DFT results

Within PBEsol on r2SCAN+rVV10 geometries, a slab model of the tetragonal HfO2 (100) surface (P42/nmc, free-standing, 8 cation layers) (indexed with a = 3.6 Å, b = 3.6 Å, c = 5.2 Å, 3 × (O → NH) per 37 Å² on each surface) (remark: not checked against measurements; it may have no barrier to the lower form; sensitive to the arrangement of H; only metastable) is found to have a magnitude of the difference between its faces' vacuum levels of 0.00 eV.